ZrAl in P4/mmm, -0.8% uniaxial deformation along [001] / vdW-DF-C09 / D(E) averaged from about 0.2 eV below to about 0.2 eV above EF 0.748 states/eV per atom / Fermi velocity averaged over the Fermi surface 4.891 10⁵ m/s / ΔE vs. the undeformed cell 0.353 meV/atom / uniaxial stress σ (positive in tension) -0.854 GPa
Nb6AlSb in Pm-3 / rSCAN / D(E) averaged from about 0.2 eV below to about 0.2 eV above EF 1.333 states/eV per atom
Co3Pd in Imm2, -3% uniaxial deformation along [100] / PBEsol / D(E) averaged from about 0.2 eV below to about 0.2 eV above EF 0.905 states/eV per atom / Fermi velocity averaged over the Fermi surface 3.342 10⁵ m/s / spin polarization near the Fermi level -69.60 % / highest spin magnetic moment among all atomic sites 1.733 μ_B / ΔE vs. the undeformed cell 11.37 meV/atom / uniaxial stress σ (positive in tension) -10.71 GPa
IrPtSi4 in R-3m, pressurized to 2 GPa / RPBE / D(E) averaged from about 0.2 eV below to about 0.2 eV above EF 0.201 states/eV per atom